Simulation summary

WC predicts that InGaAl4P6 in P1 (remark: doubtful: it includes the strain energy of another functional's geometry) has a ΔH_mix relative to InAl2P3 (Cc) and GaAl2P3 (Cc) of 3.456 meV per atom.